First-principles data

a-InGaZnO4 (cooling rate 3 K/ps), In atom (bonded to 5 O; 3.94 Å from the defect) at interstitial H (charge +1; as a hydroxyl; nearest metals Zn at 2.4 Å, Zn at 2.4 Å, In at 2.5 Å, Ga at 2.6 Å and Ga at 2.9 Å) / HSE06 on r2SCAN geometries (remark: such values missed their lab check, which had only other elements; a learned potential made the glass; includes a lasting rearrangement of the glass) / ¹¹⁵In quadrupolar coupling constant C_Q -154 MHz